{"formula": "the reaction SiH3CH3* → CH3* + SiH3* on Si-terminated C54-TiSi2(111)", "xc": "optB88-vdW//rev-vdW-DF2", "remark": "the same calculation in rev-vdW-DF2 missed its lab check", "activation barrier from the adsorbed reactant [eV]": 0.89, "energy of the transition state relative to the gas-phase reactant [eV]": 0.47}
{"formula": "reaction Ru(Cp)* → Ru(cyclo[CCHCHCHCH])* + H* on Ru(10-15)", "xc": "optB88-vdW//rev-vdW-DF2", "remark": "the same calculation in rev-vdW-DF2 missed its lab check; the barrier may be far too high, as the path may not begin at the reactant's lowest pose", "activation barrier from the adsorbed reactant [eV]": 1.06}
{"formula": "reaction Ta(NH3)* → Ta* + NH3* on N-terminated ε-TaN(10-11)", "xc": "optB88-vdW//rev-vdW-DF2", "remark": "the same calculation in rev-vdW-DF2 missed its lab check", "activation barrier from the adsorbed reactant [eV]": 1.07}
{"formula": "reaction Ir(Me-amd)(CO)2* → Ir(CO)2* + Me-amd* on Ir(111)", "case": "Me-amd: N,N'-dimethylacetamidinate", "xc": "rev-vdW-DF2", "remark": "this method missed its lab check; DFT didn't follow the whole path", "activation barrier from the adsorbed reactant [eV]": 0.31, "energy of the transition state relative to the gas-phase reactant [eV]": -3.08}
{"formula": "bond scission of adsorbed Mo(CO)5 that gives Mo(CO)4* and CO* on the Si-terminated (110) surface of Mo3Si", "xc": "rev-vdW-DF2", "remark": "this method missed its lab check; a bond is so stretched that an adsorbate may be little more than its pieces; the saddle is mainly another motion than the bond's breaking", "activation barrier from the adsorbed reactant [eV]": 0.28}
{"formula": "the reaction TiCpCl* → TiCl* + (Cp)* on Al-terminated Al3Ti(110)", "xc": "rev-vdW-DF2", "remark": "this method missed its lab check; only an estimate, as no saddle converged", "activation barrier from the adsorbed reactant [eV]": 1.62}
{"formula": "the reaction cyclo[CH(O)CH2CH2CHCHCH2CH2CH]* → cod* + O* on Rh(211)", "case": "cod: 1,5-cyclooctadiene", "xc": "optB88-vdW//rev-vdW-DF2", "remark": "the same calculation in rev-vdW-DF2 missed its lab check", "activation barrier from the adsorbed reactant [eV]": 0.70}
{"formula": "surface reaction SiH2Cl_ads → SiH2_ads + Cl_ads on NiSi(111), Ni/Si termination", "xc": "rev-vdW-DF2", "remark": "this method missed its lab check", "activation barrier from the adsorbed reactant [eV]": 0.37}
{"formula": "the reaction SiH2N(CH3)2* → N(CH3)2* + SiH2* on Si-terminated ZrSi2(021) (axes c < a < b)", "xc": "r²SCAN+rVV10//rev-vdW-DF2", "remark": "the same calculation in rev-vdW-DF2 missed its lab check", "activation barrier from the adsorbed reactant [eV]": 0.53}
{"formula": "Al(CH2CHCH2)(C2H5)2* fragmentation step giving Al(CH2CHCH2)(C2H5)* + C2H5* on a CoAl(110) slab with an Al/Co mixed termination", "xc": "rev-vdW-DF2", "remark": "this method missed its lab check; a bond is so stretched that an adsorbate may be little more than its pieces; close to its periodic image, so may depend on the cell's size; the barrier may be far too high, as the path may not begin at the reactant's lowest pose; the path may not begin at the reactant's pose", "activation barrier from the adsorbed reactant [eV]": 0.34}
{"formula": "the reaction MoO((CH3)3CN)* → Mo((CH3)3CN)* + O* on Mo(321)", "xc": "optB88-vdW//rev-vdW-DF2", "remark": "the same calculation in rev-vdW-DF2 missed its lab check", "activation barrier from the adsorbed reactant [eV]": 0.87}
{"formula": "surface reaction CH3CHCHC_ads → CH2CHCHC_ads + H_ads on RhAl(110), Al/Rh termination", "xc": "optB88-vdW//rev-vdW-DF2", "remark": "the same calculation in rev-vdW-DF2 missed its lab check; the barrier may be far too high, as the path may not begin at the reactant's lowest pose", "activation barrier from the adsorbed reactant [eV]": 0.85}